Simulation summary

Crystal  Space group  System  Theory  Remark  Result
baddeleyite-type HfO₂  -  (S_{O}–Ta_{Hf}) defect complex  DFT (r2SCAN)  the host may rearrange around S_O–Ta_Hf(+7); S_O–Ta_Hf(+7) may not be converged; the host may rearrange around S_O(+6); S_O(+6) may not be converged; a level of S_O–Ta_Hf may be missing  Eb (S_{O}⁶⁺ + Ta_{Hf}¹⁺ → (S_{O}-Ta_{Hf})⁷⁺, energy cost of separating the pair) -1.15 eV
rutile SnO₂  -  (Hᵢ–Hᵢ) defect complex  hybrid DFT (HSE06)  -  Eb (Hᵢ¹⁺ + Hᵢ¹⁺ → (Hᵢ-Hᵢ)²⁺, energy cost of separating the pair) -0.31 eV
monoclinic ZrO₂  -  (Hf_{Zr}–Fᵢ) defect complex  hybrid DFT (HSE06)  Hf_Zr–F_i can rearrange into a lower defect; F_i can rearrange into a lower defect  Eb (Hf_{Zr}⁰ + Fᵢ¹⁻ → (Hf_{Zr}-Fᵢ)¹⁻, energy cost of separating the pair) 0.00 eV
α-quartz GeO2  P3121  F on O's site next to interstitial H  DFT (r2SCAN)  -  Eb (F_{O}¹⁺ + Hᵢ¹⁺ → (F_{O}-Hᵢ)²⁺, energy cost of separating the pair) -0.40 eV; Eb (F_{O}¹⁻ + Hᵢ¹⁺ → (F_{O}-Hᵢ)⁰, energy cost of separating the pair) 1.17 eV
4H-SiC  P6₃mc, No. 186  (Sc_{Si}–Cᵢ) defect complex  DFT (r2SCAN)  -  Eb (Sc_{Si}¹⁻ + Cᵢ²⁺ → (Sc_{Si}-Cᵢ)¹⁺, energy cost of separating the pair) 1.65 eV; Eb (Sc_{Si}¹⁻ + Cᵢ¹⁺ → (Sc_{Si}-Cᵢ)⁰, energy cost of separating the pair) 1.07 eV; Eb (Sc_{Si}¹⁻ + Cᵢ⁰ → (Sc_{Si}-Cᵢ)¹⁻, energy cost of separating the pair) 0.53 eV; Eb (Sc_{Si}¹⁻ + Cᵢ¹⁻ → (Sc_{Si}-Cᵢ)²⁻, energy cost of separating the pair) 0.42 eV
bixbyite Y₂O₃  -  (Hf_{Y}–V_{O}) defect complex  hybrid DFT (HSE06)  -  Eb (Fermi level at the host's own trapped hole's level, energy cost of separating the pair) -0.45 eV; Eb (EF at midgap, energy cost of separating the pair) -0.45 eV; Eb (EF at the CBM, energy cost of separating the pair) 0.19 eV; Eb (neutral defects, energy cost of separating the pair) 0.24 eV
zincblende Si₀.₅Ge₀.₅  F4̄3m, No. 216  (As_{Si}–V_{Si}) defect complex, an ordered alloy  hybrid DFT (HSE06)  As_Si–v_Si(-3) can rearrange into a lower defect  Eb (EF at the CBM, energy cost of separating the pair) 1.15 eV
ordered Hf₀.₅Zr₀.₅O₂  Pc, No. 7  (Mg_{Hf}–Sr_{Hf}) defect complex, an ordered alloy  DFT (r2SCAN)  the host may rearrange around Mg_Hf–Sr_Hf(+2); the host may rearrange around Mg_Hf(+1); a lower state of Mg_Hf(+1) may be missing; the host may rearrange around Sr_Hf(+1)  Eb (Mg_{Hf}¹⁺ + Sr_{Hf}¹⁺ → (Mg_{Hf}-Sr_{Hf})²⁺, energy cost of separating the pair) 1.16 eV
ZnGaInO₄  P2/m, No. 10  (Sn_{Ga}–Zn_{Ga}) defect complex, an ordered alloy  hybrid DFT (HSE06)  -  Eb (Sn_{Ga}¹⁺ + Zn_{Ga}⁰ → (Sn_{Ga}-Zn_{Ga})¹⁺, energy cost of separating the pair) 0.11 eV; Eb (Sn_{Ga}¹⁺ + Zn_{Ga}¹⁻ → (Sn_{Ga}-Zn_{Ga})⁰, energy cost of separating the pair) 0.55 eV
HfSiO₄  I4₁/amd, No. 141  (B_{Si}–Ti_{Hf}) defect complex  hybrid DFT (HSE06)  -  Eb (B_{Si}⁰ + Ti_{Hf}⁰ → (B_{Si}-Ti_{Hf})⁰, energy cost of separating the pair) 0.22 eV; Eb (B_{Si}¹⁻ + Ti_{Hf}⁰ → (B_{Si}-Ti_{Hf})¹⁻, energy cost of separating the pair) 0.21 eV; Eb (B_{Si}¹⁻ + Ti_{Hf}¹⁻ → (B_{Si}-Ti_{Hf})²⁻, energy cost of separating the pair) -0.33 eV; Eb (B_{Si}¹⁻ + Ti_{Hf}²⁻ → (B_{Si}-Ti_{Hf})³⁻, energy cost of separating the pair) -0.43 eV
cubic Sc₂O₃  -  (Mg_{Sc}–Mg_{Sc}) defect complex  hybrid DFT (HSE06)  the host may rearrange around Mg_Sc–Mg_Sc(+2); the host may rearrange around Mg_Sc(+1)  Eb (Mg_{Sc}¹⁺ + Mg_{Sc}¹⁺ → (Mg_{Sc}-Mg_{Sc})²⁺, energy cost of separating the pair) 0.89 eV
wurtzite ZnO  P6₃mc, No. 186  (Mg_{Zn}–Mg_{Zn}) defect complex  PBE0  -  Eb (Mg_{Zn}⁰ + Mg_{Zn}⁰ → (Mg_{Zn}-Mg_{Zn})⁰, energy cost of separating the pair) -0.01 eV